When a slab cut parallel to the (010) plane of KLi₂Sb (thickness t ≈ 14 Å (ordered-cell indices), Na substitution at the outermost Li sites) is calculated with DFT-PBEsol, the ionization energy is 2.04 eV.
We ran r2SCAN+D3(BJ) on the double perovskite Ca₂AlNbO₆(010) surface (5.4 Å slab) and found that its ionization energy is 5.22 eV.